Computed values

At the r2SCAN+rVV10 level, LaNi2Ga(11-20) surface (R-3m, No. 166) (12.4-Å-thick slab) shows a surface energy γ of 1.57 J m-2.
According to PBE0, Pt6Pd6S23Cl (Cm) (remark: doubtful) has a computed largest energy gap near the Fermi level of 0.800 eV and a computed energy of the lowest unoccupied state relative to the highest occupied state of 0.800 eV.
At the r²SCAN level, Pd_Y (site 1 of 2) in cubic yttrium sesquioxide (1 of 16 replaced) shows a total magnetic moment per cell of 1 μB and a maximum local spin moment of 0.574 μB.
At the PBEsol level, neutral K_i in KAlS2 (C2, No. 5) (32 atoms/cell) (remark: doubtful) shows a total magnetic moment per cell of 0.258 μB and a maximum local spin moment of 0.013 μB.
At the HSE06 level, AgSnBi (I4mm, No. 107) shows a mean density of states in a window of roughly ±0.2 eV centred on E_F of 0.331 states/eV per atom and a mean magnitude of the group velocity on the Fermi surface of 11.20 10⁵ m/s.
According to LDA, Pb_In in NaAg2InCl6 (R3, No. 146) (1 of 4 replaced) (remark: doubtful) has a total magnetic moment per cell of 0.000 μB and a maximum local spin moment of 0.000 μB.
At the HISS level, V3Ru(110) surface (Fm-3m, No. 225) (10.4-Å-thick slab) shows a work function Φ of 4.87 eV.
At the PBEsol level, Zr2CoGa3 (P63/mmc, No. 194) shows an E_f of -0.57 eV per atom.
At the PBEsol level, neutral Cu_i in SrPtH4 (Immm, No. 71) (36-site supercell, all Δμ = 0 relative to the elemental phases) shows an energy of formation of 1.18 eV.
At the EAM (force field) level, Fe3Co2Ni3 (P4mm, No. 99) shows an elastic stiffness c44 of 109.2 GPa, a ν (Hill average) of 0.336, an aggregate compressional wave velocity V_P of 5.130 km/s, a S-wave velocity of the polycrystalline material of 2.550 km/s and a Debye temperature derived from elastic moduli of 380.5 K.
At the r2SCAN+D3(BJ) level, La_Hf in hafnium triselenide (HfSe3) (P21/m, No. 11) (1 of 8 replaced) shows a substitution energy of -0.26 eV.
According to HSE06, a (0001)-oriented surface of dicesium cerium hexachloride (Cs2CeCl6) (P-3m1, No. 164) (12.0-Å-thick slab) has a computed bandgap energy of 3.46 eV.